Crystal, Symmetry, Case, Theory, Remark, E_surf [J/m2]
zirconium diphosphide(001), Pnma, -, r2SCAN+rVV10, -, 1.62
scheelite-type lithium lutetium fluoride(112), -, -, r2SCAN meta-GGA, -, 0.65
AlTiHf(21-30), P63/mmc, -, r2SCAN meta-GGA, -, 2.18
Ga2Ca3O6(010), P21/c, -, r2SCAN meta-GGA, -, 0.69
W7Ti8Tl8SeO40F8(11-1), C2, -, r2SCAN meta-GGA, -, 0.48
Ta3Bi7O18(001), P1, -, r2SCAN meta-GGA, -, 0.60
Ga3LiAs2Te2(114), P-4m2, -, r2SCAN meta-GGA, -, 0.47
RhNi3Ge4(10-1), Pm, non-spin-polarized, r2SCAN meta-GGA, -, 1.58
anti-Th3P4-type Y4Sb3(411), -, -, r2SCAN meta-GGA, -, 0.95
CuPrGe2(110), Cmcm, -, r2SCAN+rVV10, -, 1.28
ZnBe3Te4, P-43m, (210) surface, r2SCAN meta-GGA, -, 0.55
Pd6TaHf(113), P4/mmm, -, r2SCAN meta-GGA, -, 2.05
Ni2LaAsN(152), Cmcm, non-spin-polarized, r2SCAN meta-GGA, -, 1.22
Ga8Zn3Mg3(123), Immm, -, r2SCAN meta-GGA, -, 0.61
Ir4Ca3Ge4(310), I-43m, -, r2SCAN meta-GGA, perhaps lowered by a distortion, 1.35
SbTe2(01-13), P-3m1, -, r2SCAN+rVV10, -, 0.25
Cu2NdGe2(103), I4/mmm, -, r2SCAN meta-GGA, -, 1.05
BaSnB2O6(0001), R-3, -, r2SCAN meta-GGA, -, 0.87
Sn8PdFe7Cu16Se32(001), I-42m, -, r2SCAN meta-GGA, -, 0.58
A15 Mo3Si, Pm-3n, (110) surface, r2SCAN meta-GGA, -, 2.77
Ga7BiAg8O16(120), P1, -, r2SCAN meta-GGA, -, 0.81
Al3PtPd3Si(10-11), R3, -, r2SCAN meta-GGA, -, 1.40
AlInSrTe4(211), P4/nbm, -, r2SCAN meta-GGA, -, 0.32
Ru5Zr2SiB2(310), P4/mbm, -, r2SCAN meta-GGA, -, 2.78
PdSrGe3(103), I4mm, -, r2SCAN meta-GGA, -, 0.85
K3TiS3, C2/m, (11-1) surface, r2SCAN meta-GGA, -, 0.26
IrFeZr(110), Imma, -, r2SCAN meta-GGA, -, 2.45
Ga2CuLiSe4(101), I-4, -, r2SCAN meta-GGA, -, 0.45
AlHf4N2(023), Cmcm, -, r2SCAN meta-GGA, -, 1.98
V11Ge8(100), Pnma, -, r2SCAN meta-GGA, -, 1.91
LaNiAl6, P4/mmm, "(100) surface, no spin", r2SCAN meta-GGA, -, 1.31
Ga3Sc5(213), I4/mcm, -, r2SCAN+rVV10, -, 1.54